Compound	Symmetry	Case	Method	Calculated band gap [eV]
AgCo2Sn4 (10-11) surface	R-3m, No. 166	d_slab = 3.6 Å	HISS	0.00